Calculated properties

CuAl3As2Te2 [P-4m2, No. 115] | r²SCAN | volume: 25 Å³ per atom